Crystal & Symmetry & System & Theory & Remark & Result & experiment \\
\hline
NiAs-type magnesium selenide & P6$_3$/mmc & neutral Se vacancy, cell size N$_{atoms}$ = 36 & HSE06 & - & calculated widest DOS gap near the Fermi level E$_F$ 1.583 eV; calculated HOMO-LUMO gap 1.583 eV & undoped MgSe (zinc blende, F-43m): band gap 4.05 eV (300 K) \\
SnGe$_3$S$_2$Se$_2$ & Cm & - & PBEsol0 & - & calculated widest DOS gap near the Fermi level E$_F$ 1.928 eV; calculated HOMO-LUMO gap 1.928 eV & - \\
BaLa2PdO5 & P4/mbm & Cl substituting for O (6-fold site), 1 in 20 & HSE06 & - & calculated widest DOS gap near the Fermi level E$_F$ 2.316 eV; calculated HOMO-LUMO gap 2.316 eV; total magnetization of the cell 1 μB; maximum site-projected spin moment 0.677 μB & - \\
CdGe$_2$O$_5$ & P$\bar{1}$ & Au substituting for Cd, 1-in-4 replacement & HSE12 & - & calculated widest DOS gap near the Fermi level E$_F$ 2.902 eV; calculated HOMO-LUMO gap 2.902 eV; total magnetization of the cell 1 μB; maximum site-projected spin moment 0.588 μB & - \\
HfZrSn2S8 & C2/m & neutral Zr-on-Sn antisite, 24-atom cell & DD-RSH-CAM & - & calculated widest DOS gap near the Fermi level E$_F$ 1.171 eV; calculated HOMO-LUMO gap 1.171 eV & - \\
antiferroelectric PZO & - & - & LDA & - & calculated widest DOS gap near the Fermi level E$_F$ 2.641 eV; calculated HOMO-LUMO gap 2.641 eV & - \\
Na$_3$InP$_2$O$_8$ & C2/m & Ge substituting for P, 1-in-8 replacement & HSE06 & - & calculated widest DOS gap near the Fermi level E$_F$ 3.092 eV; calculated HOMO-LUMO gap 2.143 eV; total magnetization of the cell 1 μB; maximum site-projected spin moment 0.761 μB & - \\
MgBeSi$_2$As$_4$ & I$\bar{4}$ & - & WC & - & calculated widest DOS gap near the Fermi level E$_F$ 1.070 eV; calculated HOMO-LUMO gap 1.070 eV & - \\
orthorhombic PVO$_4$ & Cmcm & Si substituting for P, 1-in-6 replacement & r2SCANh & not the ground state & calculated widest DOS gap near the Fermi level E$_F$ 0.972 eV; calculated HOMO-LUMO gap 0.500 eV; total magnetization of the cell 11 μB; maximum site-projected spin moment 1.881 μB & - \\
ordered GeSe$_{0.25}$Te$_{0.75}$ & Pm & neutral Se-on-Te antisite defect (site 1 of 2), cell size N$_{atoms}$ = 32 & PBEsol & - & calculated widest DOS gap near the Fermi level E$_F$ 0.333 eV; calculated HOMO-LUMO gap 0.333 eV & - \\
TiSn$_2$PtSe$_8$ & P3m1 & neutral Se vacancy (site 7 of 8), cell size N$_{atoms}$ = 36 & HSE06 & - & calculated widest DOS gap near the Fermi level E$_F$ 0.440 eV; calculated HOMO-LUMO gap 0.440 eV & - \\
In$_2$AlAs$_3$ & P2$_1$ & - & HSE06 & - & calculated widest DOS gap near the Fermi level E$_F$ 1.212 eV; calculated HOMO-LUMO gap 1.212 eV & - \\
In$_3$Al$_3$P$_5$As & Pmm2 & neutral As-on-P antisite defect (site 4 of 5), cell size N$_{atoms}$ = 24 & rMS-RPBEl & - & calculated widest DOS gap near the Fermi level E$_F$ 1.445 eV; calculated HOMO-LUMO gap 1.445 eV & - \\
BiSbSTe$_2$ & P1 & - & r2SCAN+D4 & - & calculated widest DOS gap near the Fermi level E$_F$ 0.747 eV; calculated HOMO-LUMO gap 0.747 eV & - \\
As$_2$SSe$_2$ & C2/m & Cd substituting for As (6-fold site), 1-in-12 replacement & r2SCAN+D4 & - & calculated widest DOS gap near the Fermi level E$_F$ 0.924 eV; calculated HOMO-LUMO gap 0.000 eV & undoped As2SSe2 (amorphous): optical gap 1.62 eV (298 K, photon energy where absorption coefficient is about 8 cm-1, optical transmission) \\
ordered In$_{0.125}$Ga$_{0.125}$Al$_{0.75}$N & P3m1 & point defect Si$_\text{Al}$ (site 5 of 6), 16.7% Si doping & PBEsol & doubtful & calculated widest DOS gap near the Fermi level E$_F$ 0.566 eV & - \\